{"formula": "monoclinic HfO2", "sg": "P21/c", "case": "S on O's site next to a vacancy of Hf, charge -1, spin 1/2, on the O site with 3 Hf at a mean 2.08 Å, about C1 symmetry, nucleus: Hf with 6 O at 1.96 to 2.24 Å and 1 S at 2.77 Å, 2.77 Å from the atom with the most spin", "xc": "r2SCAN on HSE06 geometries", "remark": "this charge is never the stable one", "spin-up minus spin-down electron count in the atom's Voronoi cell [electrons]": 0.000}
{"formula": "4H-SiC", "case": "B(C)–P(C) complex, 4H polytype, charge +1, spin 1/2, on the quasi-cubic site of C and the quasi-cubic site of C, about C1 symmetry, nucleus: P with 4 Si at 2.15 to 2.17 Å, part of the defect, 3.02 Å from the atom with the most spin", "xc": "r2SCAN on HSE06 geometries", "spin-up minus spin-down electron count in the atom's Voronoi cell [electrons]": 0.082}